Calculated properties

defect complex of W_In and H near the interface of amorphous Al2O3 on amorphous In3GaZn2O8, 6.5 angstroms inside the In3GaZn2O8 (amorphous) from interface 1 / HISS (remark: one site in one model; not checked against measurements) / reaction energy of passivation with H2 as the atomic reservoir, EF at midgap of amorphous In3GaZn2O8 (negative if exothermic) -1.27 eV